Computed values

When Ta5C3Sb2 (space group R-3m, No. 166) is calculated with HSE12s, the calculated E_gap is 0.0 eV.